Calculated properties

tetragonal PdCo2Fe in P4mm
functional: EAM (force field)
remark: without LO-TO splitting
ω_max(Γ): 291 cm⁻¹

CuAu-ordered Ga2AsP in P-4m2
functional: PBEsol
volume: 21.8 Å^3/atom